With GGA-PBEsol, we obtain for CaTiPt2Ge [I-4m2] a room-temperature resistivity of 44 uOhm cm.